Simulation summary

According to r2SCAN, neutral Sr_i in SrPd2In (R-3m) (vs. pure elements, 32 atoms/cell) has a ΔE_f of 1.21 eV.